[r2SCAN+rVV10] rhombohedral Sc2InS [R-3m]: formation energy = -1.3 eV per atom